Computed values

ε-HfH2 (I4/mmm) by OFR2 → mean density of states in a window of roughly ±0.4 eV centred on EF 0.184 states/eV per atom